| Crystal | Space group | Case | Theory | Result |
|---|---|---|---|---|
| TaWO5 | #15 | - | LDA | density of states within about 0.4 eV of the Fermi level 0.372 states/eV per atom |
| NbTe | #194 | (11-20)-plane biaxial strain: -1% | TPSS | density of states within about 0.2 eV of the Fermi level 0.454 states/eV per atom; mean Fermi velocity 4.199 10⁵ m/s |